First-principles data

* Ti2Ge2SeS [P4mm]: LDA computed E_gap (HOMO-LUMO) 0.000 eV
* ordered In0.5Ga0.5As [P3m1, #156], Va_In× defect (site 3 of 3), calculated in a cell of 36 atoms: PBEsol (remark: doubtful: the moment doesn't fit the electron count, so bands are partly filled on this k-mesh) computed E_gap (HOMO-LUMO) 0.000 eV
* Al6SbAs5 [P31m], neutral As vacancy (site 1 of 2), 36-atom cell: HSE06 computed E_gap (HOMO-LUMO) 0.000 eV, largest local spin magnetic moment μ_spin 0.095 μ_B
* In3GaSe2S2 [P3m1], Sn substituting for In (next to 1 In and 3 S), 1 in 12: PBEsol+D3 (remark: doubtful: the moment doesn't fit the electron count, so bands are partly filled on this k-mesh) computed E_gap (HOMO-LUMO) 0.000 eV
* ordered Sc0.8Al0.2N [Immm, #71], Ge_N defect (site 3 of 3), 20% Ge-doped: PBEsol computed E_gap (HOMO-LUMO) 0.000 eV
* Ga3P2As [P1, #1], Va_P× defect (site 1 of 4), calculated in a cell of 24 atoms: PBEsol computed E_gap (HOMO-LUMO) 0.000 eV
* ordered W0.25Mo0.75Se0.5Te1.5 [P3m1, #156], Al_Mo defect (site 1 of 3), 16.7% Al-doped: rVV10 computed E_gap (HOMO-LUMO) 0.000 eV
* InAlSb2 [P3m1], Se substituting for Sb (site 3 of 6), 1 in 18: PBE computed E_gap (HOMO-LUMO) 0.000 eV
* ordered Cd0.25Hg0.75Te [Pmm2, #25], Ga_Hg defect (site 1 of 4), 16.7% Ga-doped: PBEsol computed E_gap (HOMO-LUMO) 0.000 eV
* ordered W0.5Mo0.5STe [P-6m2, #187], Cl_S defect, site fraction 1/8: HSE06 computed E_gap (HOMO-LUMO) 0.140 eV, net spin magnetic moment per cell 1 μ_B, largest local spin magnetic moment μ_spin 0.572 μ_B
* nevskite (BiSe) [P-3m1]: r²SCAN computed E_gap (HOMO-LUMO) 0.000 eV
* As2Te3 [C2/m, #12], Te_As× defect (next to 6 Te), calculated in a cell of 30 atoms: PBE+D3 (remark: doubtful) computed E_gap (HOMO-LUMO) 0.000 eV